First-principles data

ωB97M(2)//PBE0-D3(BJ) predicts that gaseous Co(tfac)2 (tfac: trifluoroacetylacetonato) has an energy of the doublet relative to the quartet of 10.3 kJ/mol.